First-principles data

N at a vacancy of Pd near Pd on Al's site in Pd2Al3 (P-3m1, no. 164) (single substitution at one Al site, Wyckoff 2d) was studied in PBEsol (remark: not checked against measurements), where its formation energy relative to that of interstitial N next to a vacancy of Al, vacancy on the 2d Al site, in a hole beside the vacant site equals -0.76 eV.